DFT results

TiCoOsAl in F-43m by r²SCAN shifted to the HSE06 gap -> α at 589 nm (direct transitions only) 60 per μm, ideal PCE at 0.5 μm absorber thickness (direct transitions only) 31.4 %